First-principles data

r2SCANh predicts that BaLaBiZrO6 (space group R3) has a calculated smallest direct gap of 4.896 eV and a median energy of the optical transitions of 8.586 eV.
evGW0@r2SCAN gives C4HN5 (space group P21/c, no. 14) (uniaxially strained by +1.5% along [100], zero transverse strain) a calculated smallest direct gap of 7.299 eV.
DFT-HSE06 gives AgF2H (space group R-3m, no. 166) (+2% (0001) biaxial strain, out-of-plane dimension fixed) a calculated smallest direct gap of 3.572 eV.
RS-DDH predicts that Rb4In4As3P (space group P1) (on the lattice of K4In4As3P) has a calculated smallest direct gap of 1.581 eV.
Hartree-Fock predicts that AlBiCu2Se4 (space group I-42m, no. 121) (constrained to the Cu2TlAlSe4 lattice) has a calculated smallest direct gap of 6.868 eV.
DFT-HSE06 gives GeSn2Zn3O6 (space group P4mm) a calculated smallest direct gap of 2.695 eV.
rVV10 predicts that C3H20N4O10 (space group Fmm2, no. 42) (pressure: 1 GPa) has a calculated smallest direct gap of 4.623 eV.
ωB97X gives S7SeSn3Zr (space group R3m, no. 160) a calculated smallest direct gap of 5.891 eV.
DFT-HSE06 gives AlAsPTl (space group Cm, no. 8) a calculated smallest direct gap of 0.895 eV.
DFT-r2SCAN predicts that HfLu2O6Sr (space group R-3, no. 148) has a calculated smallest direct gap of 4.620 eV.
HSE06+D3(BJ) predicts that monoclinic tetrathiafulvalene (C6H4S4) (under biaxial strain of +0.5% in the (001) plane) has a calculated smallest direct gap of 2.217 eV and a hole mass (harmonic mean over directions) of 2.025 m_e.
DFT-HSE06 gives ordered In0.4Ga0.6P0.8Sb0.2 (space group Cm, no. 8) a calculated smallest direct gap of 1.456 eV.